First-principles data

aqueous [MnCl3(OH)]²⁻ ion, tetrahedral, sextet / ωB97M-V/SMD//B3LYP-D4 with no outer waters / Wiberg index W_Mn–Cl 0.30 / Mn–OH Wiberg bond index 0.32
a free-standing (111) film of 5 cation layers cut from polar orthorhombic (Pca21) HfO2, polar axis c, 1×2 cell, with 1 × (OH⁻ added on the positive face and H⁺ added on the negative face) per 90 Å² cell / r2SCAN+rVV10 (remark: not checked against measurements) / average M–OH distance for OH bridging 2 metal centers on the P− side 2.19 angstrom / average Bader charge qB of OH bridging 2 cations on the negatively polarised face -0.70 e
pristine (100) surface of TiN, MoF6 adsorbed on a full inhibitor layer of butanethiol (bound by BuSH → C4H9S* + ½ H2; 5.6 per nm²), less one molecule per cell,, A = 1.78 nm², P = 10 Pa / transition-state theory on r2SCAN+rVV10 (remark: not checked against measurements; it binds more strongly between the inhibitors; the adsorbed precursor is ionized, so this holds only at about one per cell; the reference layer relaxed to a lower form; with estimated vibrations) / log10 of the equilibrium fractional coverage by the intact molecule at 400 °C, ignoring reactions -3.9
amorphous phase of In-Ga-Zn-O with 2:1:1 cation stoichiometry, In atom (bonded to 5 O and 1 H; to 5 O without the defect; 2.28 Å from the defect) at an O vacancy holding two H (charge 0; as two H on metals; the missing O was bonded to 3 In and 1 Zn; nearest metals In at 2.0 Å, In at 2.2 Å, In at 2.3 Å, Zn at 3.1 Å and Ga at 3.6 Å) / LAK on r2SCAN geometries (remark: such values missed their lab check, which had only other elements; a learned potential made the glass) / quadrupole coupling constant C_Q of ¹¹⁵In 216 MHz
boron atom in an interstitial hole at the Σ5 (310)[001] symmetric tilt coincidence-site-lattice boundary in CsCl-structure NiAl, minimum-energy interstitial configuration, one solute per 0.78 nm² / r²SCAN (remark: not checked against measurements) / segregation energy referenced to an interstitial site in bulk NiAl (negative values favor segregation) -3.61 eV
the aqueous cleavage of the Hf-O bond of Hf(OH)2F-OHf(OH)3 (a cluster model of HfO2) by H2O2 (keeping its O-O bond), 3 further explicit waters, etchant at 1 mol/L, a path on which the metal first binds the new group / ωB97M-V/C-PCM//B3LYP-D4 (remark: this method missed its lab check; in ωB97M-V/SMD it lies below a neighboring minimum, so is no barrier from that side; includes the metal's uptake of water; the metal may hold too few waters; forms with a further bridge, which can be much lower, were left out) / Gibbs energy ΔG of transition state 2 (transfer of hydrogen) relative to the infinitely separated reactants at 25 °C -125.5 kJ/mol / Gibbs energy of the fourth transition state relative to the separated reactants (Hf-O forms and H transfer, 25 °C) -97.6 kJ/mol
fluorite CaF2, Li atom occupying a Ca lattice site / HSE06 (remark: not checked against measurements) / ZPL energy for electron capture by the 0 charge state 8.05 eV / lattice relaxation energy for electron capture by the 0 charge state 3.77 eV / average phonon energy ⟨ħω⟩ for electron trapping at a defect of charge 0 57 meV / Huang–Rhys factor (lower bound) for electron capture in the 0 charge state 66.0 / classical nonradiative multiphonon (NMP) barrier for electron capture in charge state 0 1.21 eV / PL peak position for radiative electron capture by the 0 charge state 4.28 eV
amorphous In-Ga-Zn oxide (In:Ga:Zn = 1:3:2), Ga atom (bonded to 4 O; 3.50 Å from the defect) at interstitial H (charge -1; as H on metal; nearest metals Zn at 1.6 Å, Ga at 1.8 Å, Zn at 2.8 Å, Zn at 2.9 Å and Ga at 2.9 Å) / HSE06 on r2SCAN geometries (remark: such values missed their lab check; a learned potential made the glass; usually not the lowest form at this charge) / ⁷¹Ga NMR quadrupolar coupling parameter C_Q -10.1 MHz
film of HfO2 on SiO2-covered Si(001), Si atom (bonded to 1 H at 1.73 Å and 4 Si at 2.33 to 2.52 Å; bonded to the added H; 7.4 Å into the Si from the Si/SiO2 interface at the channel's upper face) at interstitial H (charge -1; 7.4 Å into the Si from the Si/SiO2 interface at the channel's lower face) in a stack / HSE06 (remark: one small model of the interface) / Si IAO charge (ground state) 0.07 e
amorphous InGaZnO4 cooled from the melt at 270 K/ps, Ga atom (bonded to 4 O at 1.83 to 1.89 Å), non-defective cell, melt-quench realization 1 / LAK on r2SCAN geometries (remark: such values missed their lab check; a learned potential made the glass; the sign means little, as η is near 1) / ⁷¹Ga NMR quadrupolar coupling parameter C_Q 12.9 MHz
an isolated pair of neutral Si and Cr atoms, lowest electronic state found, positive if the Cr end is positive / scalar-relativistic r2SCAN / dipole moment at a separation of 1.6 Å 1.43 D / dipole moment at a separation of 1.8 Å 2.19 D / dipole moment at a separation of 2 Å 2.81 D
cubic CoSi2 (No. 225), freestanding [100]-oriented nanowire, 0.42 nm in diameter,, Co2Si4 per period, 6 atoms in total / RPBE on rescaled r2SCAN geometries (remark: this method missed its lab check on elements' work functions) / electron work function 4.28 eV
gaseous Ge(SiMe3)Cl3, name: trichloro(trimethylsilyl)germane / binary-encounter-Bethe (BEB) theory on Hartree-Fock orbitals with an ωB97M-V threshold (remark: not checked against measurements) / total ionization cross section at an incident electron energy of 70 eV 23.3 Å² / total ionization cross section at an incident electron energy of 100 eV 22.4 Å² / total ionization cross section at an incident electron energy of 200 eV 17.3 Å² / total ionization cross section at an incident electron energy of 500 eV 9.91 Å² / total ionization cross section at an incident electron energy of 1000 eV 5.94 Å²
polar orthorhombic (Pca21) Hf0.5Zr0.5O2 with Ba on 3.12% of the cation sites and compensating vacancies on 1.56% of the O sites, (001) film at -1% biaxial strain, one quasi-random Zr16Hf15BaO63 cell, single domain, axis 1 the long one and 3 along the polarization as counted from fluorite / r²SCAN (remark: not checked against measurements) / out-of-plane d33,f of a substrate-clamped film -2.77 pm/V
RhCl(CO)2 adsorbed on Si-terminated MnP-type RhSi(011) (axes b < a < c) / rev-vdW-DF2 (remark: this method missed its lab check on binding energies) / Gibbs free energy change on adsorption (harmonic) at 200 °C and 10 Pa -2.09 eV / Gibbs free energy change on adsorption (harmonic) at 300 °C and 10 Pa -1.80 eV / Gibbs free energy change on adsorption (harmonic) at 400 °C and 10 Pa -1.52 eV
K + Hf system (two neutral atoms in free space), lowest of the calculated electronic states / scalar-relativistic r2SCAN / energy of the next electron configuration found above the lowest at 0.4 Å separation 0.09 eV / energy of the next electron configuration found above the lowest at 0.45 Å separation 0.19 eV / energy of the next electron configuration found above the lowest at 0.5 Å separation 0.08 eV / energy of the next electron configuration found above the lowest at 0.6 Å separation 0.37 eV / energy of the next electron configuration found above the lowest at 0.7 Å separation 0.53 eV / energy of the next electron configuration found above the lowest at 0.8 Å separation 0.01 eV